First-principles data

DFT-HSE06 gives orthorhombic NbO4Ti (No. 51) a density of states within about 0.4 eV of the Fermi energy of 0.123 states/eV per atom, a DOS spin polarization near EF of 97.26 % and a maximum site-projected spin moment of 0.337 μ_B. DFT-PBEsol predicts that cubic CuGeSr (No. 198) (remark: doubtful: the average over energy may be far from the value at the Fermi level itself, and can even change the other way) has a density of states within about 0.4 eV of the Fermi energy of 0.477 states/eV per atom. DFT (LDA) gives ScNiP (Pnma) a density of states within about 0.4 eV of the Fermi energy of 0.289 states/eV per atom. r2SCAN+SOC predicts that the neutral point defect Vac_C (site 1 of 6) in triclinic C3GeSi3Sn (No. 1) (simulation box of 32 atoms) has a density of states within about 0.4 eV of the Fermi energy of 0.144 states/eV per atom.